Simulation summary

* amorphous Al2O3 with 7.2 OH per nm², reaction C3H7Cl2OSi* + H2 → C3H8Cl2OSi + H* at a full inhibitor layer of trichloro(propyl)silane (bound by Si(nPr)Cl3 + H* → SiC3H7Cl2* + HCl; 2.7 per nm²), 1.11 nm² cell: r2SCAN+rVV10 (remark: one patch of a glass that a learned potential made; the slab has a lower form) Bader charge of the reacting Al atom at the transition state 2.57 e, Bader charge of the reacting O atom at the transition state -1.53 e
* one adsorbed Bi atom on an Cu(111) substrate, unreacted with the surface: r2SCAN+rVV10 (remark: this method missed its lab check) binding energy against the free atom (positive if bound) 2.99 eV